Calculated properties

ωB97M-V without VV10//ωB97X-D3(BJ) predicts that gaseous VS2 (name: vanadium disulfide) (remark: not checked against measurements) has an average static electronic dipole polarizability of 12.5 Å³.

ωB97X-D3(BJ) gives gaseous ZrCl2(OMe)⁺ (singlet, cation of: dichloro(methoxo)zirconium) a zero-point energy of 1.222 eV, a lowest harmonic vibrational frequency of 68 cm⁻¹ and a maximum harmonic vibrational wavenumber of 3196 cm⁻¹.

GGA-PBEsol gives the Σ3 (111)[1-10] symmetric tilt grain boundary in bcc W (elongated normal to the grain boundary at 0 K with transverse dimensions constrained, 30-site bicrystal of least width 4.5 Å, boundaries separated by 14 Å, 450 eV plane-wave cutoff, strain based on the clean bicrystal's length, positive values tensile) a σn at ε = 0% of 0.5 GPa, a σn at ε = 3% of 11.7 GPa, a σn at ε = 6% of 21.3 GPa, a σn at ε = 9% of 29.3 GPa, a σn at ε = 12% of 35.2 GPa and a σn at ε = 15% of 39.6 GPa.

PBE0-D3(BJ)//ωB97X-D3(BJ) predicts that gaseous SiCp⁻ (singlet, rearranged, anion of: (cyclopentadienyl)silicon) (remark: a ground state's spin is unsure) has a ΔE(singlet → triplet) excluding zero-point energy of 0.05 eV.

transition-state theory on rev-vdW-DF2//r²SCAN+rVV10 predicts that the reaction Ru(tmm)(CO)3 → C7H5O3Ru* + H* (by C-H scission; Ru(tmm)(CO)3 = tricarbonyl(trimethylenemethane)ruthenium) at a full inhibitor layer of hexanethiol (bound by HexSH → C6H13S* + ½ H2; 5.7 per nm²) on bare Ru(0001) (1.57 nm² cell, gas at 10 Pa) (remark: not checked against measurements; from a constrained structure, not a true saddle; the final products' energy is unknown; the inhibitors move aside, over an unknown barrier; with estimated vibrations) has a log10 of the net rate per site in s⁻¹ at 150 °C, for this reaction in the absence of competing ones of -47.7, a log10 of the net rate per site in s⁻¹ at 250 °C, for this reaction in the absence of competing ones of -38.9 and a log10 of the net rate per site in s⁻¹ at 350 °C, for this reaction in the absence of competing ones of -32.8.

r²SCAN-D4//ωB97X-D3(BJ) gives the initial complex formed between TaBr5 and N2H4 in the gas phase before protolytic cleavage to Ta(NH2NH)Br4 and HBr (in the singlet electronic state) (remark: not checked against measurements) a 298 K enthalpy referenced to the isolated reactants of -119.9 kJ/mol.

r²SCAN+rVV10 predicts that the reaction RuO4 → RuO3* + O* on bare NiSi(010) slab cut from the Pnma cell with b as its shortest edge (1.13 nm² supercell) (remark: not checked against measurements; a structure isn't fully relaxed; other bonds change too; the slab has a lower form) has a reaction energy to the adsorbed products relative to the separated reactants (annealed surface) of -9.37 eV.

r²SCAN + transition-state theory with a kT/h prefactor predicts that a regular Ge-O bond near the interface of GeO2 on Ge(001) (1.4 Å into the amorphous GeO2 from interface 1, total charge 0, reaction: Ge-O + HF → Ge-F + H-O) (remark: one path at one site in one model; may include a change elsewhere in the stack; the bonds that change differ from those named; more than one step, with one saddle converged; the reactants have a lower arrangement; not checked against measurements) has a log10 of the zero-point-energy-corrected forward reaction frequency in Hz (s⁻¹) at 125 °C of 7.0 and a log10 of the zero-point-energy-corrected forward reaction frequency in Hz (s⁻¹) at 400 °C of 9.7.